1. pristine W(110), ordered monolayer of the sulfonic acid C10H5F17O3S (R-SO3H → RSO3* + ½ H2, R = 1H,1H,2H,2H-perfluorodecyl), 2.36 molecules per square nanometre, with 1 in the computational cell: optB88-vdW on rev-vdW-DF2 geometries (remark: not checked against measurements) reaction energy per molecule (from the uncoated surface and the gas, negative if favourable) -3.52 eV
2. bare (100) surface of TiN, ordered monolayer of the carboxylic acid C11H5F17O2 (R-COOH → RCOO* + ½ H2, R = 1H,1H,2H,2H-perfluorodecyl), 2.8 molecules per square nanometre, with 1 in the computational cell: rev-vdW-DF2 (remark: not checked against measurements) reaction energy per molecule (from the uncoated surface and the gas, negative if favourable) -2.83 eV, reaction energy per area (from the uncoated surface and the gas, negative if favourable) -7.9 eV/nm², work function of the uncoated surface 3.20 eV